Computed values

1. NbRhSb (F-43m), (110) surface plane, 8.7 Å slab: MACE-MPA-0 (machine-learned potential) γ_surf 1.4 J/m^2
2. Cd4HgS5 (Imm2), (010) surface plane, 10.3 Å slab: PET-MAD-S 1.6 (machine-learned potential) γ_surf 0.4 J/m^2
3. Au5Pt4 (I4/mmm), (110) surface plane, 12.1 Å slab: SevenNet-l3i5 (machine-learned potential) γ_surf 1.3 J/m^2
4. Pd3Sn (I4/mmm), (100) surface plane, 6.1 Å slab: r²SCAN γ_surf 1.4 J/m^2